formula  case  functional  remark  result
single gas-phase pair of neutral La and Bi atoms  lowest state found, E(AB) − E(A) − E(B)  scalar-relativistic PBE0  not checked against measurements  interaction potential at an internuclear distance of 0.4 Å 9719.8 eV; interaction potential at an internuclear distance of 0.45 Å 6854.9 eV; interaction potential at an internuclear distance of 0.5 Å 4982.7 eV; interaction potential at an internuclear distance of 0.6 Å 2738.6 eV; interaction potential at an internuclear distance of 0.7 Å 1590.6 eV; interaction potential at an internuclear distance of 0.8 Å 976.6 eV
single gas-phase pair of neutral Ni and Ge atoms  lowest state found, E(AB) − E(A) − E(B)  scalar-relativistic r2SCAN  not checked against measurements  interaction potential at an internuclear distance of 0.6 Å 771.7 eV; interaction potential at an internuclear distance of 0.7 Å 451.5 eV; interaction potential at an internuclear distance of 0.8 Å 267.7 eV; interaction potential at an internuclear distance of 0.9 Å 160.6 eV; interaction potential at an internuclear distance of 1 Å 94.82 eV; interaction potential at an internuclear distance of 1.1 Å 56.27 eV
single gas-phase pair of neutral Si and Hg atoms  lowest state found, E(AB) − E(A) − E(B)  scalar-relativistic PBE0  not checked against measurements  interaction potential at an internuclear distance of 2 Å 0.779 eV; interaction potential at an internuclear distance of 2.2 Å -0.295 eV; interaction potential at an internuclear distance of 2.4 Å -0.638 eV
single gas-phase pair of neutral Be and Rh atoms  lowest state found, E(AB) − E(A) − E(B)  scalar-relativistic CCSD(T)  not checked against measurements  interaction potential at an internuclear distance of 0.9 Å 46.20 eV; interaction potential at an internuclear distance of 1 Å 27.27 eV; interaction potential at an internuclear distance of 1.1 Å 16.03 eV; interaction potential at an internuclear distance of 1.2 Å 9.248 eV; interaction potential at an internuclear distance of 1.3 Å 4.575 eV; interaction potential at an internuclear distance of 1.4 Å 1.604 eV
single gas-phase pair of neutral Na and P atoms  lowest state found, E(AB) − E(A) − E(B)  scalar-relativistic PBE0  not checked against measurements  interaction potential at an internuclear distance of 0.35 Å 1089.0 eV; interaction potential at an internuclear distance of 0.4 Å 793.9 eV; interaction potential at an internuclear distance of 0.45 Å 604.0 eV; interaction potential at an internuclear distance of 0.5 Å 475.4 eV; interaction potential at an internuclear distance of 0.6 Å 278.2 eV; interaction potential at an internuclear distance of 0.7 Å 160.9 eV
an isolated pair of neutral Sr and Sn atoms  lowest electronic state found, relative to the separate atoms  scalar-relativistic LDA  not checked against measurements  interaction potential at an internuclear distance of 0.3 Å 11131.4 eV; interaction potential at an internuclear distance of 0.35 Å 7627.6 eV; interaction potential at an internuclear distance of 0.4 Å 5303.0 eV; interaction potential at an internuclear distance of 0.45 Å 3753.8 eV; interaction potential at an internuclear distance of 0.5 Å 2748.2 eV; interaction potential at an internuclear distance of 0.6 Å 1585.4 eV
an isolated pair of neutral Kr and Ta atoms  lowest electronic state found, relative to the separate atoms  scalar-relativistic PBE0  not checked against measurements  interaction potential at an internuclear distance of 0.35 Å 8954.5 eV; interaction potential at an internuclear distance of 0.4 Å 6118.6 eV; interaction potential at an internuclear distance of 0.45 Å 4316.5 eV; interaction potential at an internuclear distance of 0.5 Å 3097.3 eV; interaction potential at an internuclear distance of 0.6 Å 1621.9 eV; interaction potential at an internuclear distance of 0.7 Å 910.0 eV
single gas-phase pair of neutral Al and Cl atoms  lowest state found, E(AB) − E(A) − E(B)  scalar-relativistic ωB97M-V  not checked against measurements  interaction potential at an internuclear distance of 1.5 Å 2.604 eV; interaction potential at an internuclear distance of 1.6 Å -0.688 eV; interaction potential at an internuclear distance of 1.8 Å -4.061 eV
an isolated pair of neutral Cu and Ru atoms  lowest electronic state found, relative to the separate atoms  scalar-relativistic MP2  not checked against measurements  interaction potential at an internuclear distance of 0.3 Å 8122.1 eV; interaction potential at an internuclear distance of 0.35 Å 5460.0 eV; interaction potential at an internuclear distance of 0.4 Å 3779.5 eV; interaction potential at an internuclear distance of 0.45 Å 2702.9 eV; interaction potential at an internuclear distance of 0.5 Å 1987.4 eV; interaction potential at an internuclear distance of 0.6 Å 1044.9 eV
single gas-phase pair of neutral Si and Nb atoms  lowest state found, E(AB) − E(A) − E(B)  scalar-relativistic CCSD(T)  not checked against measurements  interaction potential at an internuclear distance of 2 Å -2.106 eV
single gas-phase pair of neutral Mg and Pb atoms  lowest state found, E(AB) − E(A) − E(B)  scalar-relativistic ωB97M-V  not checked against measurements; lacks spin-orbit coupling, which matters here  interaction potential at an internuclear distance of 1.6 Å 12.67 eV; interaction potential at an internuclear distance of 1.8 Å 6.006 eV; interaction potential at an internuclear distance of 2 Å 2.540 eV; interaction potential at an internuclear distance of 2.2 Å 0.745 eV; interaction potential at an internuclear distance of 2.4 Å -0.133 eV; interaction potential at an internuclear distance of 2.6 Å -0.510 eV
single gas-phase pair of neutral Ir and Pb atoms  lowest state found, E(AB) − E(A) − E(B)  scalar-relativistic CCSD(T)  not checked against measurements  interaction potential at an internuclear distance of 0.45 Å 8223.3 eV; interaction potential at an internuclear distance of 1 Å 377.0 eV; interaction potential at an internuclear distance of 1.1 Å 241.9 eV
an isolated pair of neutral B atoms  lowest electronic state found, relative to the separate atoms  scalar-relativistic MP2  not checked against measurements  interaction potential at an internuclear distance of 1.2 Å -0.372 eV; interaction potential at an internuclear distance of 1.3 Å -2.066 eV
single gas-phase pair of neutral Ag and Hg atoms  lowest state found, E(AB) − E(A) − E(B)  scalar-relativistic Hartree-Fock  not checked against measurements  interaction potential at an internuclear distance of 2.6 Å 0.366 eV
single gas-phase pair of neutral Ne and Zn atoms  lowest state found, E(AB) − E(A) − E(B)  scalar-relativistic ωB97M-V  not checked against measurements  interaction potential at an internuclear distance of 0.15 Å 10106.8 eV; interaction potential at an internuclear distance of 0.2 Å 5765.6 eV; interaction potential at an internuclear distance of 0.25 Å 3662.4 eV; interaction potential at an internuclear distance of 0.3 Å 2440.7 eV; interaction potential at an internuclear distance of 0.35 Å 1640.8 eV; interaction potential at an internuclear distance of 0.4 Å 1134.1 eV
single gas-phase pair of neutral Mg and As atoms  lowest state found, E(AB) − E(A) − E(B)  scalar-relativistic LDA  not checked against measurements  interaction potential at an internuclear distance of 1.8 Å 1.895 eV; interaction potential at an internuclear distance of 2 Å -0.131 eV; interaction potential at an internuclear distance of 2.2 Å -0.912 eV; interaction potential at an internuclear distance of 2.4 Å -1.048 eV
an isolated pair of neutral B and Pb atoms  lowest electronic state found, relative to the separate atoms  scalar-relativistic LDA  not checked against measurements; lacks spin-orbit coupling, which matters here  interaction potential at an internuclear distance of 0.8 Å 139.6 eV; interaction potential at an internuclear distance of 0.9 Å 86.44 eV; interaction potential at an internuclear distance of 1 Å 54.54 eV; interaction potential at an internuclear distance of 1.1 Å 34.59 eV; interaction potential at an internuclear distance of 1.2 Å 21.66 eV; interaction potential at an internuclear distance of 1.3 Å 13.09 eV
single gas-phase pair of neutral Sr and Sb atoms  lowest state found, E(AB) − E(A) − E(B)  scalar-relativistic MP2  not checked against measurements  interaction potential at an internuclear distance of 0.4 Å 5392.0 eV; interaction potential at an internuclear distance of 0.45 Å 3828.2 eV; interaction potential at an internuclear distance of 0.5 Å 2815.9 eV; interaction potential at an internuclear distance of 0.6 Å 1634.4 eV; interaction potential at an internuclear distance of 0.7 Å 984.2 eV; interaction potential at an internuclear distance of 0.8 Å 594.7 eV
single gas-phase pair of neutral Si and Rb atoms  lowest state found, E(AB) − E(A) − E(B)  scalar-relativistic ωB97M-V  not checked against measurements  interaction potential at an internuclear distance of 1.8 Å 5.665 eV; interaction potential at an internuclear distance of 2 Å 2.707 eV; interaction potential at an internuclear distance of 2.2 Å 1.137 eV; interaction potential at an internuclear distance of 2.4 Å -0.016 eV; interaction potential at an internuclear distance of 2.6 Å -0.856 eV
single gas-phase pair of neutral In and Tl atoms  lowest state found, E(AB) − E(A) − E(B)  scalar-relativistic LDA  not checked against measurements; lacks spin-orbit coupling, which matters here  interaction potential at an internuclear distance of 2 Å 2.809 eV; interaction potential at an internuclear distance of 2.2 Å 0.002 eV; interaction potential at an internuclear distance of 2.4 Å -1.154 eV; interaction potential at an internuclear distance of 2.6 Å -1.549 eV
single gas-phase pair of neutral C and Al atoms  lowest state found, E(AB) − E(A) − E(B)  scalar-relativistic ωB97M-V  not checked against measurements  interaction potential at an internuclear distance of 0.7 Å 81.58 eV; interaction potential at an internuclear distance of 0.8 Å 52.77 eV; interaction potential at an internuclear distance of 0.9 Å 35.13 eV; interaction potential at an internuclear distance of 1 Å 23.22 eV; interaction potential at an internuclear distance of 1.1 Å 14.81 eV; interaction potential at an internuclear distance of 1.2 Å 8.961 eV
single gas-phase pair of neutral Zn and Rh atoms  lowest state found, E(AB) − E(A) − E(B)  scalar-relativistic CCSD(T)  not checked against measurements  interaction potential at an internuclear distance of 2.2 Å -0.861 eV
single gas-phase pair of neutral Xe and Tl atoms  lowest state found, E(AB) − E(A) − E(B)  scalar-relativistic PBE0  not checked against measurements; lacks spin-orbit coupling, which matters here  interaction potential at an internuclear distance of 3.25 Å 0.073 eV; interaction potential at an internuclear distance of 3.5 Å -0.002 eV
single gas-phase pair of neutral Mg and Nb atoms  lowest state found, E(AB) − E(A) − E(B)  scalar-relativistic Hartree-Fock  not checked against measurements  interaction potential at an internuclear distance of 1.1 Å 68.52 eV; interaction potential at an internuclear distance of 1.2 Å 46.79 eV; interaction potential at an internuclear distance of 1.3 Å 32.27 eV; interaction potential at an internuclear distance of 1.4 Å 22.65 eV; interaction potential at an internuclear distance of 1.5 Å 16.03 eV; interaction potential at an internuclear distance of 1.6 Å 11.36 eV
single gas-phase pair of neutral Cl and Tl atoms  lowest state found, E(AB) − E(A) − E(B)  scalar-relativistic ωB97M-V  not checked against measurements  interaction potential at an internuclear distance of 0.7 Å 660.6 eV; interaction potential at an internuclear distance of 0.8 Å 398.6 eV; interaction potential at an internuclear distance of 0.9 Å 246.5 eV
single gas-phase pair of neutral Na and Cs atoms  lowest state found, E(AB) − E(A) − E(B)  scalar-relativistic ωB97M-V  not checked against measurements  interaction potential at an internuclear distance of 3.25 Å -0.541 eV
single gas-phase pair of neutral Ni and W atoms  lowest state found, E(AB) − E(A) − E(B)  scalar-relativistic MP2  not checked against measurements; lacks spin-orbit coupling, which matters here; far from CCSD(T), as second order isn't enough  interaction potential at an internuclear distance of 1.3 Å 24.47 eV; interaction potential at an internuclear distance of 1.4 Å 12.60 eV; interaction potential at an internuclear distance of 1.5 Å 5.971 eV; interaction potential at an internuclear distance of 1.8 Å -2.503 eV
single gas-phase pair of neutral Ag and Pt atoms  lowest state found, E(AB) − E(A) − E(B)  scalar-relativistic PBE0  not checked against measurements; lacks spin-orbit coupling, which matters here  interaction potential at an internuclear distance of 1.1 Å 178.0 eV; interaction potential at an internuclear distance of 1.2 Å 115.0 eV; interaction potential at an internuclear distance of 1.3 Å 74.01 eV; interaction potential at an internuclear distance of 1.4 Å 47.31 eV; interaction potential at an internuclear distance of 1.5 Å 29.97 eV; interaction potential at an internuclear distance of 1.6 Å 18.61 eV
single gas-phase pair of neutral O and Pd atoms  lowest state found, E(AB) − E(A) − E(B)  scalar-relativistic LDA  not checked against measurements  interaction potential at an internuclear distance of 0.5 Å 735.3 eV; interaction potential at an internuclear distance of 0.6 Å 395.1 eV; interaction potential at an internuclear distance of 0.7 Å 216.5 eV; interaction potential at an internuclear distance of 0.8 Å 122.6 eV; interaction potential at an internuclear distance of 0.9 Å 70.79 eV; interaction potential at an internuclear distance of 1 Å 40.47 eV
single gas-phase pair of neutral As and Se atoms  lowest state found, E(AB) − E(A) − E(B)  scalar-relativistic CCSD(T)  not checked against measurements  interaction potential at an internuclear distance of 1.3 Å 32.47 eV; interaction potential at an internuclear distance of 1.4 Å 19.60 eV; interaction potential at an internuclear distance of 1.5 Å 10.94 eV; interaction potential at an internuclear distance of 1.6 Å 5.211 eV; interaction potential at an internuclear distance of 1.8 Å -0.811 eV; interaction potential at an internuclear distance of 2 Å -2.853 eV
single gas-phase pair of neutral C and Pd atoms  lowest state found, E(AB) − E(A) − E(B)  scalar-relativistic MP2  not checked against measurements  interaction potential at an internuclear distance of 0.15 Å 9087.4 eV; interaction potential at an internuclear distance of 0.2 Å 5362.4 eV; interaction potential at an internuclear distance of 0.25 Å 3379.0 eV; interaction potential at an internuclear distance of 0.3 Å 2210.3 eV; interaction potential at an internuclear distance of 0.35 Å 1501.1 eV; interaction potential at an internuclear distance of 0.4 Å 1057.8 eV
single gas-phase pair of neutral B and S atoms  lowest state found, E(AB) − E(A) − E(B)  scalar-relativistic r2SCAN  not checked against measurements  interaction potential at an internuclear distance of 0.3 Å 880.8 eV; interaction potential at an internuclear distance of 0.35 Å 614.3 eV; interaction potential at an internuclear distance of 0.4 Å 437.8 eV; interaction potential at an internuclear distance of 0.45 Å 319.1 eV; interaction potential at an internuclear distance of 0.5 Å 238.0 eV; interaction potential at an internuclear distance of 0.6 Å 141.9 eV